Computed values

Compound	Symmetry	Case	Method	Result
cubic carbon (C)	Fd3̄m, no. 227	C_i at the undissociated 60° dislocation core, Burgers vector 1/2⟨110⟩, line along ⟨110⟩, glide plane (111), core structure: glide set, with a 5/7 ring and its core atoms paired along the line, one defect per 10.1 Å of line	DFT-r2SCAN	distance of the lowest-energy site from the dislocation core centre, charge state 0 0.7 Å; excess Voronoi volume, in the undecorated dislocation core, of the lowest-energy site for defect charge 0 8.4 %
hexagonal aluminum nitride (AlN)	P6₃mc, no. 186	V_N at the perfect basal screw dislocation, Burgers vector 1/3⟨11-20⟩, line along ⟨11-20⟩, core structure: shuffle set, in the middle of a six-membered ring, one defect per 12.4 Å of line	DFT-r2SCAN	distance of the lowest-energy site from the dislocation core centre, charge state +1 1.6 Å; excess Voronoi volume, in the undecorated dislocation core, of the lowest-energy site for defect charge +1 3.4 %